DFT results

Compound; Space group; Method; Result
HoPtGa; #62; r²SCAN; "current spin polarisation (positive for majority spin) 0.00 %; minimum plasma frequency over all directions 3.41 eV; maximum plasma frequency over all directions 4.62 eV; bulk resistivity times mean free path, ρ0λ 15.4 10⁻¹⁶ Ω m²; product of bulk resistivity and mean free path along the most favourable axis 12.3 10⁻¹⁶ Ω m²; worst-axis ρλ product 23.4 10⁻¹⁶ Ω m²"
CuGeAsTe; #29; r2SCAN+rVV10; formation energy from the elements -0.06 eV/atom